Formula, Space group, System, Functional, Result
CuAl₃As₂Se₂, "P4̄m2, no. 115", -, r2SCAN meta-GGA, crystal density 4.23 g cm⁻³; energy relative to competing phases 10 meV per atom; cohesion energy 3.87 eV per atom
LaSiTe₃, "P2₁/c, no. 14", temperature: 60, r2SCAN meta-GGA, "largest eigenvalue of κ_lat (r2SCAN, phonon BTE, T = 60 K) 4.88 W/(m K); directionally averaged lattice thermal conductivity κl at 60 K for a monoisotopic composition (Peierls–Boltzmann equation, r2SCAN) 4.26 W/(m K); Γ_4ph/Γ_total of heat-carrying phonons at 60 K (r2SCAN, BTE) 1.4 %; r2SCAN BTE mean free path Λ50 at 50% thermal conductivity accumulation at 60 K 172.2 nm; κL along a at 60 K (BTE, r2SCAN) 3.86 W/(m K); r2SCAN lattice thermal conductivity κL in the b direction at 60 K from the phonon Boltzmann equation 4.88 W/(m K)"
Cs₂SnGe₃O₉, "P6₃/m, no. 176", -, r2SCAN meta-GGA, bulk modulus K 73 GPa
Si₃As₄, "P4̄3m, no. 215", -, evGW0 from r2SCAN, lowest direct quasiparticle bandgap at the evGW₀ level 1.20 eV